compound, symmetry, case, method, "r_min(Pd–S), charge state q = -2 [Å]", "Δr(Pd) from the lattice site, q = -2 [Å]"
Zn4SeS3, P-43m, "Pd on Zn's site, an ordered alloy", DFT-HSE06, 2.38, 0.87